First-principles data

crystal	symmetry	system	method	result
tetragonal AgAu$_4$Pd$_4$	I4/mmm, no. 139	(100) slab, 12.7 Å film	r2SCAN	mean nearest-neighbor separation 2.776 angstrom; distance between the top and bottom atomic planes of the slab 11.22 angstrom; minimum atomic pair distance r$_{min}$ 2.686 angstrom
monoclinic BeTe$_2$Zn	Cm, no. 8	(010) slab, 8.2 Å film	HSE06	mean nearest-neighbor separation 2.456 angstrom; distance between the top and bottom atomic planes of the slab 6.789 angstrom; minimum atomic pair distance r$_{min}$ 2.371 angstrom
cubic HfInNiPt	F-43m, no. 216	(110) slab, 6.8 Å film	r2SCAN	mean nearest-neighbor separation 2.680 angstrom; distance between the top and bottom atomic planes of the slab 4.927 angstrom; minimum atomic pair distance r$_{min}$ 2.614 angstrom
rhombohedral AuLaO	R-3m, no. 166	(11-20) slab, 6.1 Å film	HSE06	mean nearest-neighbor separation 2.471 angstrom; distance between the top and bottom atomic planes of the slab 4.337 angstrom; minimum atomic pair distance r$_{min}$ 2.268 angstrom
trigonal As$_2$S$_6$Sn$_3$	P-3, no. 147	(10-11) slab, 4.4 Å film	HSE06	mean nearest-neighbor separation 2.375 angstrom; distance between the top and bottom atomic planes of the slab 2.858 angstrom; minimum atomic pair distance r$_{min}$ 2.258 angstrom
tetragonal beryllium diphosphide	P4$_1$2$_1$2, no. 92	(001) slab, 8.5 Å film	HSE06	mean nearest-neighbor separation 2.125 angstrom; distance between the top and bottom atomic planes of the slab 7.035 angstrom; minimum atomic pair distance r$_{min}$ 2.102 angstrom
tetragonal CuLaPdSn$_2$	P4/nmm, no. 129	(100) slab, 4.5 Å film	r2SCAN	mean nearest-neighbor separation 2.709 angstrom; distance between the top and bottom atomic planes of the slab 2.952 angstrom; minimum atomic pair distance r$_{min}$ 2.578 angstrom
tetragonal MnRuSe$_2$	P-4m2, no. 115	freestanding sheet, 4 layers	rVV10	mean nearest-neighbor separation 2.468 angstrom; thickness between the outermost atoms 20.23 angstrom; mean interlayer spacing ⟨d⟩ 5.700 angstrom
MgLa2HfO6	R-3	(11-20) surface, 8.6 Å film	HSE06	mean nearest-neighbor separation 2.081 angstrom; distance between the top and bottom atomic planes of the slab 7.651 angstrom; minimum atomic pair distance r$_{min}$ 1.946 angstrom
triclinic GaIn$_5$Mg$_4$	P-1, no. 2	(100) slab, 10.2 Å film	r2SCAN	mean nearest-neighbor separation 3.019 angstrom; distance between the top and bottom atomic planes of the slab 9.113 angstrom; minimum atomic pair distance r$_{min}$ 2.938 angstrom
trigonal BiGaO$_6$Te	P312, no. 149	(11-20) slab, 5.2 Å film	HSE06	mean nearest-neighbor separation 1.882 angstrom; distance between the top and bottom atomic planes of the slab 4.555 angstrom; minimum atomic pair distance r$_{min}$ 1.812 angstrom
tetragonal BaFeP	P4/nmm, no. 129	(100) slab, 13.3 Å film	r2SCAN	mean nearest-neighbor separation 2.485 angstrom; distance between the top and bottom atomic planes of the slab 12.31 angstrom; minimum atomic pair distance r$_{min}$ 2.139 angstrom
AgCu	Cmmm	(001) surface, 4.1 Å film	r2SCAN	mean nearest-neighbor separation 2.549 angstrom; distance between the top and bottom atomic planes of the slab 2.865 angstrom; minimum atomic pair distance r$_{min}$ 2.408 angstrom
monoclinic Mo$_3$S$_2$Se$_3$Te	Cm, no. 8	freestanding sheet, 2 layers	r²SCAN+D3(BJ)	mean nearest-neighbor separation 2.479 angstrom; thickness between the outermost atoms 10.20 angstrom; mean interlayer spacing ⟨d⟩ 6.581 angstrom
orthorhombic Br$_3$InMg	Pnma, no. 62	(010) slab, 7.8 Å film	HSE06	mean nearest-neighbor separation 2.618 angstrom; distance between the top and bottom atomic planes of the slab 7.941 angstrom; minimum atomic pair distance r$_{min}$ 2.440 angstrom
trigonal AlBaF$_6$Li	P312, no. 149	(11-20) slab, 10.3 Å film	r2SCAN	mean nearest-neighbor separation 1.868 angstrom; distance between the top and bottom atomic planes of the slab 9.678 angstrom; minimum atomic pair distance r$_{min}$ 1.705 angstrom